compound, space group, system, method, remark, result
rutile SnO2, -, "V_Sn migration, net charge -4", RPA+ on r2SCAN's orbitals, "In 72 sites r2SCAN's value is 2.70 eV, so it may not be converged with the cell's size; not checked against measurements", "E_m (shortest jump, 3.20 Å) 2.44 eV"
4H-SiC, No. 186, complex of arsenic incorporated on the silicon sublattice and a native carbon interstitial (As_Si–C_i), HSE06, -, "association energy ((As_Si–C_i)⁺³ formed from As_Si⁺¹ + C_i⁺², isolated defects minus complex) -1.37 eV; association energy ((As_Si–C_i)⁺² formed from As_Si⁺¹ + C_i⁺¹, isolated defects minus complex) -0.74 eV; association energy ((As_Si–C_i)⁺¹ formed from As_Si⁺¹ + C_i⁰, isolated defects minus complex) -0.06 eV; association energy ((As_Si–C_i)⁰ formed from As_Si⁺¹ + C_i⁻¹, isolated defects minus complex) 0.71 eV; association energy ((As_Si–C_i)⁻¹ formed from As_Si⁺¹ + C_i⁻², isolated defects minus complex) 1.30 eV"